Simulation summary

Task: estimate the r2SCAN result for the BaCaSi(100) surface in Pnma, no. 62 (4.2 Å slab).
Answer: ionization potential (IP) 2.32 eV

Q: What does HSE06 give for the fluorite-type F2Ra(110) surface (4.5 Å slab)?
A: The ionization potential (IP) is 7.92 eV.